* hexagonal tantalum nitride in P6̄m2, decohesion at a (101̄0) layer of oxygen atoms substituting for nitrogen, WC structure type, 2.95 O/nm² = 1 per 4 primitive 2D cells, no net cell charge, interplanar spacing at the cut 1.70 Å, terminations N and Ta on the two faces: PBEsol on rescaled r2SCAN geometries (remark: not checked against measurements; may be of another magnetic state; the clean faces are a reconstruction, which may need heat to form) change in the relaxed work of separation per O atom (its segregation energy from the crystal to the new surface, negative if it embrittles) -2.46 eV, relative change in the relaxed work of separation (from the pure crystal's) -28.0 %, relaxed work of separation (both faces together) 3.02 J/m²